Computed values

| compound | space group | method | mean electron effective mass [electron masses] |
|---|---|---|---|
| CdGa2S3Se | #1 | r2SCAN+rVV10 | 0.22 |
| Y2Ga2AlBAs6 | #5 | PBEsol | 0.23 |
| Na3Br2Cl | #63 | r2SCAN | 0.35 |
| RbKTl2Cl4 | #10 | r2SCAN+SOC | 0.56 |